Task: estimate the DFT-PBE result for ZrSiC2 (R3m) (+1.5% biaxial strain in the (0001) plane).
Answer: unit cell dimension a 3.364 angstrom, lattice constant c 16.85 angstrom, density ρ 4.324 g cm⁻³, nearest-neighbor distance averaged over all atoms 1.991 angstrom, smallest first-neighbour distance of carbon 1.901 angstrom and maximum distance from C to its first-shell neighbors 2.250 angstrom

Q: What does DFT-PBE give for W2IrCo2B5 (Imm2)?
A: The unit cell dimension a is 2.877 angstrom, the lattice parameter b is 15.31 angstrom and the lattice constant c is 4.570 angstrom.

Task: estimate the DFT-PBE result for the barium ruthenium niobium oxide Ba2RuNbO6 (P4/mmm, no. 123) ((110) in-plane biaxial strain of +2.4%).
Answer: unit cell dimension a 4.116 angstrom, lattice constant c 8.290 angstrom, density ρ 6.681 g cm⁻³, nearest-neighbor distance averaged over all atoms 2.192 angstrom, smallest first-neighbour distance of oxygen 2.000 angstrom and maximum distance from O to its first-shell neighbors 2.145 angstrom

Task: estimate the DFT-PBEsol result for the potassium lithium tantalum oxide KLiTa2O6 (R32, no. 155) (P = 1.5 GPa).
Answer: unit cell dimension a 5.466 angstrom, lattice constant c 13.72 angstrom, density ρ 7.073 g cm⁻³, nearest-neighbor distance averaged over all atoms 2.062 angstrom, smallest first-neighbour distance of oxygen 1.968 angstrom and maximum distance from O to its first-shell neighbors 1.997 angstrom

Task: estimate the DFT (LDA) result for the potassium niobium oxide KNbO3 (P4mm, no. 99).
Answer: unit cell dimension a 3.947 angstrom, lattice constant c 3.993 angstrom, density ρ 4.805 g cm⁻³, nearest-neighbor distance averaged over all atoms 2.095 angstrom, smallest first-neighbour distance of niobium 1.883 angstrom and maximum distance from Nb to its first-shell neighbors 2.110 angstrom
As measured, it has a = 3.997 Å (tetragonal perovskite). As measured, KNbO3 (orthorhombic, Amm2) has a density of 4.617 g/cm³.

Q: What does DFT-PBE give for B2 FeRh (Pm-3m)?
A: The unit cell dimension a is 3.006 angstrom, the density ρ is 9.708 g cm⁻³ and the nearest-neighbor distance averaged over all atoms is 2.603 angstrom.
As measured, it has a = 2.986 Å (CsCl type, furnace cooled from 1000 C).

Task: estimate the PBE+D3(BJ) result for LaYGeI2 (R3m, no. 160) ((0001) in-plane biaxial strain of +2%).
Answer: unit cell dimension a 4.394 angstrom, lattice constant c 31.28 angstrom, density ρ 5.279 g cm⁻³, nearest-neighbor distance averaged over all atoms 3.079 angstrom, smallest first-neighbour distance of lanthanum 3.032 angstrom and maximum distance from La to its first-shell neighbors 3.283 angstrom

Task: estimate the DFT-PBEsol result for the Zr-Mn-Sn compound ZrMnSn2 (Pmm2, no. 25) (AFM stacking of FM (001) layers).
Answer: unit cell dimension a 3.300 angstrom, lattice parameter b 4.389 angstrom, lattice constant c 5.578 angstrom, density ρ 7.886 g cm⁻³ and nearest-neighbor distance averaged over all atoms 2.869 angstrom